Simulation summary

compound & symmetry & theory & remark & formation energy [eV per atom] \\
\hline
LiScAuAl intermetallic & #216 & GGA-PBEsol & - & -0.68 \\
yttrium aluminum telluride (Y$_{6}$AlTe$_{2}$) & #189 & r2SCAN+SOC & doubtful: it includes the strain energy of another functional's geometry & -0.80 \\
InAl$_{3}$Ga$_{2}$Te$_{3}$Se$_{3}$ & #8 & rev-vdW-DF2 & - & -0.47 \\
9R-BaGeO3 & R-3m & GGA-PBEsol & - & -2.34 \\